Calculated properties

compound  space group  theory  result
WCr8  I4/mmm  r²SCAN  W 5d orbital occupancy per atom 5.0; W 5d-band center vs. E_F (occupied states) -2.91 eV; Cr 3d orbital occupancy per atom 5.0; Cr 3d-band center vs. E_F (occupied states) -2.45 eV
Fe3Sn2S2  R-3m  r²SCAN  S 3p orbital occupancy per atom 4.6; S 3p-band center vs. E_F (occupied states) -4.84 eV
Rb3UNp2S6  C2/m  r2SCAN+rVV10  Rb 4p orbital occupancy per atom 6.0; mean energy of the filled rubidium 4p states measured from the valence band edge -12.33 eV; U 6d orbital occupancy per atom 2.0; U 5f orbital occupancy per atom 3.1; mean energy of the filled uranium 5f states measured from the valence band edge -0.45 eV; Np 6d orbital occupancy per atom 1.9
MgCr2O6  C2/m  r2SCAN+U  Cr 3d orbital occupancy per atom 3.9; mean energy of the filled chromium 3d states measured from the valence band edge -4.46 eV; O 2p orbital occupancy per atom 4.8; mean energy of the filled oxygen 2p states measured from the valence band edge -3.74 eV
W2Al5  P4/mbm  r²SCAN  W 5d orbital occupancy per atom 5.3; W 5d-band center vs. E_F (occupied states) -2.72 eV; Al 3p orbital occupancy per atom 2.1; Al 3p-band center vs. E_F (occupied states) -3.90 eV
Pt6Ge2Si  P-62m  r²SCAN  Si 3p orbital occupancy per atom 2.8; Si 3p-band center vs. E_F (occupied states) -5.59 eV
K3SnCl6  R-3  r2SCAN+rVV10  K 3p orbital occupancy per atom 6.0; mean energy of the filled potassium 3p states measured from the valence band edge -12.69 eV; Sn 5s orbital occupancy per atom 1.5; mean energy of the filled tin 5s states measured from the valence band edge -5.97 eV; Sn 5p orbital occupancy per atom 1.6; Cl 3p orbital occupancy per atom 5.6
LaMg11Cu  C2/m  r²SCAN  La 5d orbital occupancy per atom 3.2; La 5d-band center vs. E_F (occupied states) -1.22 eV; La 4f orbital occupancy per atom 0.1; La 4f-band center vs. E_F (occupied states) -0.91 eV; Cu 3d orbital occupancy per atom 9.9; Cu 3d-band center vs. E_F (occupied states) -2.93 eV
α-FeP4  P21/c  r²SCAN  Fe 3d orbital occupancy per atom 7.1; mean energy of the filled iron 3d states measured from the valence band edge -1.56 eV; P 3p orbital occupancy per atom 3.4; mean energy of the filled phosphorus 3p states measured from the valence band edge -4.60 eV
Sn2Te2Se  R-3m  r2SCAN+rVV10  Sn 5s orbital occupancy per atom 1.6; Sn 5s-band center vs. E_F (occupied states) -6.91 eV; Sn 5p orbital occupancy per atom 2.1; Te 5s orbital occupancy per atom 1.8; Te 5s-band center vs. E_F (occupied states) -11.20 eV; Te 5p orbital occupancy per atom 4.2
SrLa7Cu4Sn4O24  Pm  r²SCAN  La 5d orbital occupancy per atom 1.1; La 5d-band center vs. E_F (occupied states) -3.38 eV; La 4f orbital occupancy per atom 0.2; La 4f-band center vs. E_F (occupied states) -2.48 eV; Cu 3d orbital occupancy per atom 9.2; Cu 3d-band center vs. E_F (occupied states) -2.61 eV
Fr2PbF6  P-3m1  r²SCAN  Pb 6s orbital occupancy per atom 0.8; mean energy of the filled lead 6s states measured from the valence band edge -5.46 eV; Pb 6p orbital occupancy per atom 0.7; mean energy of the filled lead 6p states measured from the valence band edge -2.26 eV; F 2p orbital occupancy per atom 5.6; mean energy of the filled fluorine 2p states measured from the valence band edge -0.74 eV
C8H12I2Se  C2/c  r2SCAN+rVV10  C 2p orbital occupancy per atom 3.2; H 1s orbital occupancy per atom 0.7; mean energy of the filled hydrogen 1s states measured from the valence band edge -5.58 eV; Se 4p orbital occupancy per atom 4.0; mean energy of the filled selenium 4p states measured from the valence band edge -2.27 eV; I 5p orbital occupancy per atom 5.1
ordered LaGa0.5Al1.5  Pmm2  r²SCAN  Ga 4p orbital occupancy per atom 2.4; Ga 4p-band center vs. E_F (occupied states) -2.02 eV; Al 3p orbital occupancy per atom 2.3; Al 3p-band center vs. E_F (occupied states) -2.03 eV
LiAc2BiO6  P2_1/c  r²SCAN  Bi 6s orbital occupancy per atom 0.9; mean energy of the filled bismuth 6s states measured from the valence band edge -8.24 eV; Bi 6p orbital occupancy per atom 1.1; mean energy of the filled bismuth 6p states measured from the valence band edge -3.59 eV; Ac 6d orbital occupancy per atom 1.1; mean energy of the filled actinium 6d states measured from the valence band edge -2.02 eV
CsCaRhF6  Imma  r²SCAN  Cs 5p orbital occupancy per atom 6.0; mean energy of the filled cesium 5p states measured from the valence band edge -7.11 eV; Rh 4d orbital occupancy per atom 7.0; mean energy of the filled rhodium 4d states measured from the valence band edge -2.01 eV; F 2p orbital occupancy per atom 5.7; mean energy of the filled fluorine 2p states measured from the valence band edge -4.02 eV
La2Pt9Zn  Cmmm  r²SCAN  La 5d orbital occupancy per atom 2.0; La 5d-band center vs. E_F (occupied states) -3.31 eV; La 4f orbital occupancy per atom 0.2; La 4f-band center vs. E_F (occupied states) -2.19 eV; Pt 5d orbital occupancy per atom 9.0; Pt 5d-band center vs. E_F (occupied states) -3.19 eV
Mg3TiIr4  P4/mmm  r²SCAN  Ti 3d orbital occupancy per atom 2.8; Ti 3d-band center vs. E_F (occupied states) -2.63 eV; Ir 5d orbital occupancy per atom 8.4; Ir 5d-band center vs. E_F (occupied states) -2.41 eV
Bi3SCl7  P3m1  r2SCAN+rVV10  Bi 6s orbital occupancy per atom 2.0; mean energy of the filled bismuth 6s states measured from the valence band edge -9.01 eV; Bi 6p orbital occupancy per atom 1.9; S 3p orbital occupancy per atom 4.6; mean energy of the filled sulfur 3p states measured from the valence band edge -1.38 eV; Cl 3p orbital occupancy per atom 5.4
Y8Ru  P-62m  r²SCAN  Y 4d orbital occupancy per atom 2.0; Y 4d-band center vs. E_F (occupied states) -1.11 eV; Ru 4d orbital occupancy per atom 7.6; Ru 4d-band center vs. E_F (occupied states) -1.86 eV
Sc4Fe7Ge6  Im-3m  r²SCAN  Sc 3d orbital occupancy per atom 2.0; Sc 3d-band center vs. E_F (occupied states) -2.23 eV; Fe 3d orbital occupancy per atom 6.8; Fe 3d-band center vs. E_F (occupied states) -2.39 eV; Ge 4s orbital occupancy per atom 1.4; Ge 4s-band center vs. E_F (occupied states) -9.24 eV
V6PtAs  Pm-3  r²SCAN  As 4p orbital occupancy per atom 3.8; As 4p-band center vs. E_F (occupied states) -4.99 eV
Ba2ZnGa  P21/m  r²SCAN  Ba 5p orbital occupancy per atom 6.0; Ba 5p-band center vs. E_F (occupied states) -14.31 eV; Zn 3d orbital occupancy per atom 10; Zn 3d-band center vs. E_F (occupied states) -7.38 eV; Ga 4s orbital occupancy per atom 1.6; Ga 4s-band center vs. E_F (occupied states) -5.96 eV
LaNbGa  P4/nmm  r²SCAN  La 5d orbital occupancy per atom 2.1; La 5d-band center vs. E_F (occupied states) -1.47 eV; La 4f orbital occupancy per atom 0.1; La 4f-band center vs. E_F (occupied states) -0.96 eV; Nb 4d orbital occupancy per atom 4.2; Nb 4d-band center vs. E_F (occupied states) -1.36 eV